Simulation summary

With r2SCAN+rVV10, we obtain for a shorted capacitor of polar (Pca21) Hf0.5Zr0.5O2 (111) between Co(0001) electrodes (6 cation planes thick, ordered alloy, hcp Co strained to fit the film, abrupt single-domain model, polarization counted from cubic fluorite, at the interface that the polarization points away from) (remark: not checked against measurements) an areal density of contacts from the film's Hf to the electrode's Co of 13.3 per nm², a shortest length of contacts from the film's Hf to the electrode's Co of 2.92 Å and a mean length of contacts from the film's Hf to the electrode's Co of 3.20 Å.